Compound  System  Theory  Tensile surface stress averaged over directions [N/m]
C15 ZrCo₂  (100) slab, top layer a half-occupied layer of Zr, then 2 Co  r²SCAN  1.3